SiCl2I2* → SiCl2I* + I* on the Si-terminated tetragonal MoSi2(112) surface | optB88-vdW//rev-vdW-DF2 (remark: the same calculation in rev-vdW-DF2 missed its lab check; an adsorbate has partly split) | energy barrier for the surface reaction from the adsorbed initial state 0.12 eV
surface-hydroxylated m-HfO2(-111) (2.3 OH_t and 2.3 OH_br per nm²), C atom (in C2H6HfO2; bonded to 3 H and O; C-O 1.43 Å) of the adsorbed product of the step O-H* + O-Hf(OMe)3* → (O)2Hf(OMe)2* + MeOH (earlier: Hf(OMe)4 monomer binds at O-H and loses OMe as MeOH), 0.76 nm⁻² coverage | r2SCAN ΔSCF on r2SCAN+rVV10 geometries (remark: its lab check passed, but had no case like this; the product may have lower forms) | C 1s binding energy (referenced to the vacuum level of the adsorbate-free surface, calibrated to one measured line) 290.89 eV
the reaction Mo((CH3)3CN)2(N(CH3)2)2* → Mo(CH3C(CH2)(CH3)N)((CH3)3CN)(N(CH3)2)2* + H* on Mo(110) precovered with 11.4 Si per nm², 1.75 nm² cell | rev-vdW-DF2 | TS C···H distance (bond cleavage) 1.38 Å | absolute value of the transition-state imaginary frequency, frozen slab 1284 cm^-1 | net atomic Bader charges summed over the adsorbate in the transition state -2.31 e | change in forward activation energy on including zero-point energy -0.21 eV
Si(100) (2×1) reconstructed surface with every dimer atom capped by one Cl, Si2H6 adsorbed, 1.18 nm² supercell | transition-state theory on HSE06-D3(BJ)//r2SCAN+rVV10 (remark: not checked against measurements; a lower, reacted state exists) | log10 k_des (k_des in s⁻¹) for desorption of the intact molecule at 150 °C 12.5 | log10 k_des (k_des in s⁻¹) for desorption of the intact molecule at 250 °C 12.9
low-density a-InGaZnO4 (ρ = 5.53 g/cm³), In atom (bonded to 4 O; to 5 O without the defect; 2.06 Å from the defect) at an O vacancy (charge +2; the missing O was bonded to 1 In and 2 Ga; nearest metals In at 2.1 Å, Ga at 2.6 Å, Ga at 2.6 Å, In at 3.3 Å and Zn at 3.4 Å) | DFT-r2SCAN (remark: such values missed their lab check, which had only other elements; a learned potential made the glass; the sign means little, as η is near 1) | quadrupole coupling constant C_Q of ¹¹⁵In -422 MHz | quadrupole asymmetry parameter η 0.96
gas-phase silylation reaction SiCl4 + Si2H6 → SiH3SiCl3 + SiH3Cl | transition-state theory with Eckart tunneling on PBE0-D3(BJ)//ωB97X-D3(BJ) (remark: not checked against measurements) | log10 of the high-pressure-limit rate constant (cm³ molecule⁻¹ s⁻¹) at 100 °C -48.2 | log10 of the high-pressure-limit rate constant (cm³ molecule⁻¹ s⁻¹) at 200 °C -40.9 | log10 of the high-pressure-limit rate constant (cm³ molecule⁻¹ s⁻¹) at 300 °C -36.2 | log10 of the high-pressure-limit rate constant (cm³ molecule⁻¹ s⁻¹) at 400 °C -32.9
Pd in place of one Al atom in the top plane of the Al-terminated RuAl(100) surface | BEEF-vdW on rescaled rev-vdW-DF2 geometries (remark: the same calculation in rev-vdW-DF2 missed its lab check on pure metals) | reaction energy ΔE for host + Pd(s) → Pd-substituted host + Al(s) 1.01 eV | energy of segregation from the corresponding site 5.8 Å deep to this site (negative if favorable) -1.39 eV
the reaction SiF3CH3* → SiF2CH3* + F* on Si-terminated TaSi2(10-12) | rev-vdW-DF2 | TS Si···F distance (bond cleavage) 1.79 Å | absolute value of the transition-state imaginary frequency, frozen slab 88 cm^-1 | net atomic Bader charges summed over the adsorbate in the transition state -0.33 e | change in forward activation energy on including zero-point energy -0.03 eV
Al3Sc in Pm-3m, jump of one host Sc atom into a neighboring Sc vacancy, 4.09 Å hop along (1, 0, 0) in fractional coordinates | PBEsol + a wind-force scattering model (remark: the same calculation in r2SCAN missed its lab check; may depend on the cell's size; another atom leaves its site on the way; its sign is often wrong in transition metals) | electromigration wind-force coefficient K, Z*_wind × ρ, with j parallel to the jump vector (negative = force in the direction of electron flow) -299 μΩ cm
a-TiO2 slab with 4.1 surface OH per nm², inhibitor layer of 3-hexyne (bound by hexyne + H* → C6H11*), 1.46 nm² periodic slab, molecular surface concentration 0.7 nm⁻² | r2SCAN+rVV10 (remark: one patch of a glass that a learned potential made; sensitive to the site) | van der Waals surface coverage 0.24 | diameter of the largest pinhole in the layer 8.5 Å | mean top-atom height of the adsorbed molecules above the surface 2.2 Å
Si3H8 adsorbed on the Si/Ti termination of Ti5Si3(0001) | optB88-vdW//rev-vdW-DF2 (remark: the same calculation in rev-vdW-DF2 missed its lab check on binding energies; the program warned about an electronic state) | G_ads (harmonic), 10 Pa, 200 °C -1.17 eV | G_ads (harmonic), 10 Pa, 300 °C -0.89 eV | G_ads (harmonic), 10 Pa, 400 °C -0.61 eV
Ga-Zn-O in the amorphous phase (Ga:Zn at. ratio 2:1), Ga atom (bonded to 4 O at 1.79 to 1.90 Å), quenched sample no. 1, free of defects | HSE06 on r2SCAN geometries (remark: such values missed their lab check; a learned potential made the glass) | C_Q (e²qQ/h) of ⁷¹Ga -21.1 MHz
TiBr4/C54-TiSi2(111) (Si-terminated) | r2SCAN+rVV10//rev-vdW-DF2 (remark: the same calculation in rev-vdW-DF2 missed its lab check on binding energies; some starts fell apart, so it may be short-lived) | G_ads (harmonic), 10 Pa, 200 °C 0.34 eV | G_ads (harmonic), 10 Pa, 300 °C 0.60 eV | G_ads (harmonic), 10 Pa, 400 °C 0.86 eV
pre-reaction complex of the gas-phase protolysis HfI4 + CH3OH → Hf(CH3O)I3 + HI, singlet state | r2SCAN-D4//ωB97X-D3(BJ) (remark: not checked against measurements) | enthalpy relative to the separated reactants at 298 K -68.5 kJ/mol
(Zn, Hf)-codoped AlN in the rocksalt structure (8.33% and 8.33% of cation sites, respectively), stress-free, Al40Zn4Hf4N48 SQS supercell, one configuration | HSE06 on r2SCAN+rVV10 geometries (remark: not checked against measurements) | valence band top measured from that of the wurtzite phase, using anion alignment 0.31 eV | CBM relative to wurtzite CBM (aligned at the anions) 0.01 eV
a-SiCN:H with 21 at.% H (modeled as Si46N32C26H28), reaction Si-C + H2O → Si-OH + H-C of one molecule with one Si-C bond, attack at the Si of one SiN2C2 unit, 1.92 Å bond picked for low saddle-point energy, leaving C attached to 1 H and 3 Si at 84°, 111° and 113° to this bond | r2SCAN+rVV10 (remark: the glass is a bond-switching model; this glass's gap and easiest reactions may be those of defects; counted from a lower form of the glass) | zero-point vibrational energy correction for the pre-reactive complex with respect to the separated molecule and glass 0.10 eV | zero-point energy correction to the reaction energy (relative to the free gas and the empty glass) 0.15 eV
Ni2Si in Pnma, randomly placed Si vacancies, concentration 19% on the silicon sublattice, 6.2 per 100 sites overall, frozen ions, orientationally averaged | PBEsol + Kubo-Greenwood (remark: not checked against measurements) | residual resistivity ρ_0 98.5 μΩ cm | residual resistivity per unit defect concentration 16 μΩ cm per % of sites
amorphous Ta2O5 with 4.7 OH per nm², reaction MoCl5 → MoCl4* + Cl* at a full inhibitor layer of ethanol (bound by EtOH + OH* → C2H5O* + H2O; 4.7 per nm²), less one molecule per cell,, 1.27 nm² cell | HSE06-D3(BJ)//r2SCAN+rVV10 (remark: not checked against measurements; one patch of a glass that a learned potential made; other bonds change too; the slab has a lower form) | reaction energy from the separated reactants to the adsorbed products -0.36 eV
CN adsorbed on the Al/Ni termination of NiAl(110) | RPBE//rev-vdW-DF2 (remark: the same calculation in rev-vdW-DF2 missed its lab check) | formation energy (gas-phase references: CH4, NH3, H2) 2.97 eV
reaction Rh(hfac)* → Rh(CF3C(O)CC(CF3)O)* + H* on Rh(211), hfac: hexafluoroacetylacetonate | RPBE//rev-vdW-DF2 (remark: this method puts whole depositions too far uphill) | ΔE_rxn (species adsorbed separately) -0.02 eV
NH3/amorphous SiO2 adsorption system, dried surface with strained, exposed silicon and 1.4 free OH per nm², not dissociated, surface concentration 0.69E14 cm-2 | r2SCAN+rVV10 (remark: one small patch, and a learned potential made the glass; the surface is metastable, as it has a lower form) | d_min(N_ads-Si_surf) 1.90 Å | largest change in d(N–H) from the free to the adsorbed molecule 0.005 Å
gas-phase reaction Mg(tBu)2 → Mg(tBu) + tBu | ωB97M-V//PBE0-D3(BJ) (remark: not checked against measurements) | bond strength as the dissociation enthalpy at T = 298 K 191.2 kJ/mol | reaction Gibbs free energy at 298 K and 1 bar 136 kJ/mol | reaction Gibbs free energy at 500 K and 1 bar 97 kJ/mol | reaction Gibbs free energy at 700 K and 1 bar 57 kJ/mol
gas-phase ion-pair formation e⁻ + As(iPr)Cl2 → AsCl2⁻ + iPr⁺ + e⁻ | PBE0-D3(BJ)//ωB97X-D3(BJ) (remark: not checked against measurements; a ground state's spin is unsure) | thermochemical threshold E_th(0 K) 8.13 eV
w-GaN:Sc with Sc at 41.7% of cation sites, stress-free, Ga28Sc20N48 SQS supercell, one configuration, monodomain | DFT-HSE06 (remark: not checked against measurements) | stiffness tensor element c11 280 GPa | stiffness tensor element c12 139 GPa | stiffness tensor element c13 126 GPa | stiffness tensor element c33 209 GPa | stiffness tensor element c44 80 GPa
Co in P6_3/mmc, free-standing 1.19 nm thick (0001) film, [11-20] transport, 6 ML slab, 300 K | r2SCAN on rescaled PBEsol geometries (remark: not checked against measurements; a lower magnetic state may have been missed) | ballistic conductance per unit width at E − E_F = -0.2 eV 15.6 G₀/nm | ballistic conductance per unit width at E − E_F = -0.1 eV 15.0 G₀/nm | ballistic conductance per unit width at E − E_F = +0.1 eV 16.9 G₀/nm | ballistic conductance per unit width at E − E_F = +0.2 eV 18.2 G₀/nm
transfer of one nitrogen atom from adsorbed MoNF5 to the Mo/N-terminated β-Mo2N(001) surface to leave adsorbed MoF5 | harmonic transition-state theory on r2SCAN+rVV10//rev-vdW-DF2 (remark: the same calculation in rev-vdW-DF2 missed its lab check on barriers; may include the slab's own magnetism) | log10 of the forward rate constant in s⁻¹ at 200 °C 3.7 | log10 of the forward rate constant in s⁻¹ at 300 °C 5.2 | log10 of the forward rate constant in s⁻¹ at 400 °C 6.3 | log10 of the site-normalized backward rate constant in s⁻¹ at unit coverages, 300 °C -7.4
surface reaction TiCl* → Ti* + Cl* on the N/Ti-terminated TiN(100) surface | r2SCAN+rVV10//rev-vdW-DF2 (remark: this method puts whole depositions too far uphill) | ΔE_rxn (species adsorbed separately) 1.28 eV
the gas-phase ligand exchange CrO2Cl2 + BH3 → CrH(O)2Cl + BH2Cl | ωB97X-D3(BJ) (remark: a species has a lower, rearranged form) | reaction entropy change ΔS at 298 K and a pressure of 1 bar 25.4 J/(mol K) | ΔZPVE from reactants to products 1.1 kJ/mol
anation of [BiCl4(H2O)2]⁻ by Cl⁻ to [BiCl5(H2O)]²⁻ in aqueous media (leaving group H2O) | PBE0-D3(BJ)/SMD//B3LYP-D4 with 12 explicit outer waters (remark: the same calculation in ωB97M-V/SMD missed its lab check; the method's mean absolute error on like measurements is 2.2 log units; a species may have a lower form) | log K for binding at 25 °C -1.5
SiO2/Si3N4 interface, Si atom (bonded to 3 N at 1.80 to 2.12 Å; 3.4 Å from the defect's centre; 6.3 Å into the amorphous Si3N4 from the interface) at an N vacancy (charge -2; spin moment 1 μB; 4.6 Å into the amorphous Si3N4 from the interface) in a stack | HSE06 ΔSCF (remark: atoms' shifts narrowly missed their lab check; one small model of the interface; the mean of any spin-split line; atoms move off their sites; the frozen core made Si's shifts 12% too large in test molecules) | ΔBE (Si 2p, same atom, with defect minus without) -2.57 eV
free-electron attachment to gas-phase Al(SiH3) producing the atomic aluminum anion and neutral SiH3 | ωB97M-V//ωB97X-D3(BJ) (remark: not checked against measurements) | thermochemical threshold E_th(0 K) 2.15 eV
CuAu-ordered Ga0.5Al0.5As in P-4m2, Sn substituting for Al, ordered alloy, under the most favorable growth conditions for the defect, Δμ_Sn = -0.14 eV and Δμ_Al = -1.24 eV relative to the elemental phases | r2SCAN with HSE06 band edges (remark: not checked against measurements) | E_form at the VBM (q = +1) -0.67 eV | E_form at the VBM (q = -1) 3.30 eV | formation energy for E_F in the middle of the band gap 0.25 eV